Simulation summary

1. amorphous SiO2 with 4.1 OH per nm², tetrakis(dimethylamido)hafnium adsorbed on a full inhibitor layer of (3-aminopropyl)triethoxysilane (bound by APTES + H* → SiC7H18NO2* + C2H6O; 1.4 per nm²), 1.45 nm² cell: transition-state theory on optB88-vdW//r2SCAN+rVV10 (remark: not checked against measurements; one patch of a glass that a learned potential made; the slab has a lower form; with estimated vibrations) Arrhenius Ea for molecular desorption at 250 °C 0.85 eV, common logarithm of k_des in s⁻¹ for the molecularly adsorbed species leaving intact at 150 °C 8.9, common logarithm of k_des in s⁻¹ for the molecularly adsorbed species leaving intact at 250 °C 10.9, common logarithm of k_des in s⁻¹ for the molecularly adsorbed species leaving intact at 350 °C 12.2